Simulation summary

Calculations on Ru impurity at the bcc-Mo Σ19(116)[1-10] STGB (solute replacing Mo at 2.3 Å from the GB plane, coverage of 1 atom per 0.61 nm²) with r²SCAN (remark: this method missed its lab check) yield a segregation energy relative to a substitutional site in bulk Mo (negative = favorable segregation) of -0.53 eV.